Calculated properties

[LAK on r²SCAN geometries] amorphous ternary oxide containing indium and gallium in a mole ratio of 2 to 1, In atom (bonded to 5 O; 2.98 Å from the defect) at interstitial H (charge -1; as H on metal; nearest metals In at 1.8 Å, In at 2.0 Å, In at 3.0 Å, In at 3.4 Å and Ga at 3.5 Å) (remark: such values missed their lab check, which had only other elements; a learned potential made the glass; usually not the lowest form at this charge; includes a lasting rearrangement of the glass): C_Q(¹¹⁵In) = 216 MHz
[LAK on r²SCAN geometries] amorphous In-Ga oxide (In:Ga = 1:1), In atom (bonded to 6 O at 2.06 to 2.42 Å), defect-free, quenched sample 5 (remark: such values missed their lab check, which had only other elements; a learned potential made the glass): C_Q(¹¹⁵In) = -95 MHz
[LAK on r²SCAN geometries] amorphous In-Ga-Zn oxide (In:Ga:Zn = 5:1:6), In atom (bonded to 6 O at 2.15 to 2.25 Å), defect-free, quenched sample 7 (remark: such values missed their lab check, which had only other elements; a learned potential made the glass): C_Q(¹¹⁵In) = -143 MHz
[LAK on r²SCAN geometries] amorphous 3:2:1 indium-gallium-zinc oxide, In atom (with a share of the trapped electrons; neighbours O at 2.06, 2.20, 2.25, 2.26 and 2.42 Å; nearest metal In at 2.93 Å; 3.33 Å from the defect) at an O vacancy holding one H (charge -1; as H on metal; the missing O was bonded to 2 In and 1 Ga; nearest metals Ga at 1.9 Å, In at 2.3 Å, In at 2.3 Å, In at 3.3 Å and In at 3.5 Å) (remark: such values missed their lab check, which had only other elements; a learned potential made the glass; it may ionize in a larger cell; metals trap two of the electrons, and in HSE06 such forms are almost never as stable as charge +1): C_Q(¹¹⁵In) = -171 MHz, EFG asymmetry parameter η = 0.69
[LAK on r²SCAN geometries] amorphous In-Zn oxide (In:Zn = 2:1), In atom (bonded to 6 O; 3.34 Å from the defect) at an O vacancy holding one H (charge -1; as H on metal; the missing O was bonded to 2 In and 2 Zn; nearest metals Zn at 1.8 Å, In at 1.8 Å, Zn at 2.3 Å, In at 2.3 Å and Zn at 3.3 Å) (remark: such values missed their lab check, which had only other elements; a learned potential made the glass; the structure isn't a minimum in HSE06; it may ionize in a larger cell; metals trap two of the electrons, and in HSE06 such forms are almost never as stable as charge +1): C_Q(¹¹⁵In) = -302 MHz
[LAK on r²SCAN geometries] amorphous ternary oxide containing indium and gallium in a mole ratio of 3 to 1, In atom (bonded to 5 O; to 6 O without the defect; 2.60 Å from the defect) at an O vacancy holding one H (charge +1; as H on metal; the missing O was bonded to 3 In; nearest metals In at 2.2 Å, In at 2.5 Å, In at 2.6 Å, In at 2.8 Å and Ga at 3.0 Å) (remark: such values missed their lab check, which had only other elements; a learned potential made the glass): C_Q(¹¹⁵In) = 257 MHz
[LAK on r²SCAN geometries] amorphous 4:1:1 indium-gallium-zinc oxide, In atom (bonded to 6 O; 3.75 Å from the defect) at interstitial H (charge -1; as H on metal; nearest metals In at 1.8 Å, In at 3.1 Å, In at 3.4 Å, In at 3.5 Å and In at 3.5 Å) (remark: such values missed their lab check, which had only other elements; a learned potential made the glass; usually not the lowest form at this charge): C_Q(¹¹⁵In) = -124 MHz
[r²SCAN with semicore states] amorphous In-Zn oxide (In:Zn = 5:1), In atom (bonded to 6 O at 2.12 to 2.31 Å), defect-free, quenched sample 4 (remark: such values missed their lab check, which had only other elements; a learned potential made the glass): C_Q(¹¹⁵In) = 111 MHz
[LAK on r²SCAN geometries] amorphous ternary oxide containing indium and zinc in a mole ratio of 1 to 2, In atom (bonded to 6 O at 2.17 to 2.34 Å), defect-free quenched configuration #7 (remark: such values missed their lab check, which had only other elements; a learned potential made the glass): C_Q(¹¹⁵In) = 102 MHz
[r²SCAN with semicore states] amorphous 2:1:2 indium-gallium-zinc oxide, In atom (bonded to 5 O at 2.05 to 2.29 Å), defect-free quenched configuration #5 (remark: such values missed their lab check, which had only other elements; a learned potential made the glass): C_Q(¹¹⁵In) = 246 MHz
[HSE06 on r²SCAN geometries] amorphous 10:1:1 indium-gallium-zinc oxide, In atom (bonded to 6 O; 3.78 Å from the defect) at interstitial H (charge -1; as a hydroxyl; nearest metals In at 2.7 Å, In at 2.8 Å, In at 2.8 Å, In at 3.0 Å and In at 3.0 Å) (remark: such values missed their lab check, which had only other elements; a learned potential made the glass; metals trap two of the electrons, and in HSE06 such forms are almost never as stable as charge +1; includes a lasting rearrangement of the glass): C_Q(¹¹⁵In) = 375 MHz
[DFT (r2SCAN)] amorphous In-Ga-Zn oxide (In:Ga:Zn = 2:1:1), In atom (bonded to 6 O; to 7 O without the defect; 2.44 Å from the defect) at an O vacancy (charge +2; the missing O was bonded to 3 In and 1 Zn; nearest metals In at 2.2 Å, In at 2.4 Å, In at 2.4 Å, Zn at 2.9 Å and Ga at 3.5 Å) (remark: such values missed their lab check, which had only other elements; a learned potential made the glass; includes a lasting rearrangement of the glass): C_Q(¹¹⁵In) = -177 MHz, EFG asymmetry parameter η = 0.67
[DFT (r2SCAN)] amorphous In-Ga-Zn oxide (In:Ga:Zn = 3:1:1), In atom (bonded to 5 O; 3.67 Å from the defect) at an O vacancy with one H 2.2 Å away (charge -1; as H on metal; the missing O was bonded to 2 In and 1 Zn; the metals nearest to the vacant site are In at 1.6 Å, Zn at 1.7 Å, In at 2.4 Å, Ga at 3.3 Å and In at 3.5 Å) (remark: such values missed their lab check, which had only other elements; a learned potential made the glass; it may ionize in a larger cell; metals trap two of the electrons, and in HSE06 such forms are almost never as stable as charge +1): C_Q(¹¹⁵In) = 309 MHz, EFG asymmetry parameter η = 0.55
[DFT (r2SCAN)] amorphous 2:1:3 indium-gallium-zinc oxide, In atom (with a share of the trapped electrons; neighbours O at 2.10, 2.10 and 2.38 Å; nearest metal Zn at 2.64 Å; 1.61 Å from the defect) at an O vacancy (charge 0; the missing O was bonded to 2 In and 2 Zn; nearest metals In at 1.6 Å, Zn at 1.8 Å, In at 2.3 Å, Zn at 2.5 Å and Zn at 3.4 Å) (remark: such values missed their lab check, which had only other elements; a learned potential made the glass; the sign means little, as η is near 1): C_Q(¹¹⁵In) = 365 MHz, EFG asymmetry parameter η = 0.99
[LAK on r²SCAN geometries] amorphous ternary oxide containing indium and zinc in a mole ratio of 1 to 3, In atom (bonded to 6 O; 3.68 Å from the defect) at interstitial H (charge -1; as a hydroxyl; nearest metals Zn at 2.5 Å, In at 2.5 Å, Zn at 2.6 Å, In at 2.7 Å and Zn at 2.7 Å) (remark: such values missed their lab check, which had only other elements; a learned potential made the glass; it may ionize in a larger cell; metals trap two of the electrons, and in HSE06 such forms are almost never as stable as charge +1): C_Q(¹¹⁵In) = 130 MHz
[r²SCAN with semicore states] amorphous InGaZnO4 (cooled at 3 K/ps), In atom (bonded to 6 O at 2.06 to 2.39 Å), defect-free, quenched sample 6 (remark: such values missed their lab check, which had only other elements; a learned potential made the glass): C_Q(¹¹⁵In) = 250 MHz